compound & system & theory & remark & ⁷¹Ga C_Q [MHz] \\
\hline
amorphous InGaZnO4 of low density (5.24 g/cm³) & Ga atom (bonded to 4 O; 3.11 Å from the defect) at an O vacancy (charge 0; the missing O was bonded to 1 In and 2 Zn; nearest metals In at 1.7 Å, Zn at 1.7 Å, Zn at 2.9 Å, Ga at 3.1 Å and Ga at 3.3 Å) & HSE06 on r2SCAN geometries & such values missed their lab check; a learned potential made the glass & -12.6 \\